Calculated properties

With r2SCAN with HSE06 band edges, we obtain for F replacing O in SrLaGa3O7 (Cmm2) (Wyckoff 4d, x = 0.15, y = 0, z = 0.81, most favourable chemical potentials for this defect) a defect formation energy at the valence band maximum (q = +1) of -2.69 eV and a defect formation energy at the valence band maximum (q = -1) of 5.77 eV.

With r2SCAN, we obtain for Ba2CuF6 (Cmce) a calculated energy gap of 1.65 eV.

Calculations on Pm replacing Lu in TlLuTe2 (R-3m) (in the growth regime where the defect forms most readily) with r2SCAN+rVV10 with HSE06 band edges yield a formation energy for E_F in the middle of the band gap of 0.09 eV.

Calculations on AlSe (R3m) with r2SCAN+rVV10 yield a layer exfoliation energy of 14.3 meV/Å^2, a layer exfoliation energy (ΔE_exf) of 44 meV atom⁻¹, an ionization potential (IP) of the isolated layer of 6.07 eV and a monolayer electron affinity of 3.78 eV.